Computed values

Formula  Space group  Case  Theory  Remark  Result
c-Si  -  Sn(Si)-Ga(Si), μ_tot(q = +1) = 0 μB, μ_tot(q = 0) = 1 μB  HISS  one charge would lose its carrier to a band  mass-weighted displacement ΔQ between the charge states (+1/0) 1.64 amu^½ Å; largest displacement of an atom between the charge states (+1/0) 0.11 Å
α-Al2O3  -  Pb(Al) defect, μ_tot(q = 0) = 1 μB, μ_tot(q = -1) = 0 μB  DD-r2SCAN  -  mass-weighted displacement ΔQ between the charge states (0/-1) 2.37 amu^½ Å; largest displacement of an atom between the charge states (0/-1) 0.14 Å
wurtzite GaN  P63mc  Ge(Ga)-F(N), μ_tot(q = +2) = 1 μB, μ_tot(q = +1) = 0 μB  r²SCAN  one charge is never the lowest (negative U); the pair isn't bound at some charges  mass-weighted displacement ΔQ between the charge states (+2/+1) 2.70 amu^½ Å; largest displacement of an atom between the charge states (+2/+1) 0.34 Å
β-Ga2O3  C2/m  Au(Ga) defect, gallium site having 6 oxygen neighbours, mean distance 2.00 Å, excess of spin-up over spin-down worth 1 μB at charge -1 and 0 μB at charge -2  DD-r2SCAN  it has rearranged away from the named sites  mass-weighted displacement ΔQ between the charge states (-1/-2) 14.50 amu^½ Å; largest displacement of an atom between the charge states (-1/-2) 0.99 Å